## cubic Nb6SnIr in Pm-3
PBEsol results
remark: doubtful: the cell and its end members may not have kept one structure
energy of mixing from Nb3Ir and Nb3Sn in the Pm-3n structure: 35.33 meV/atom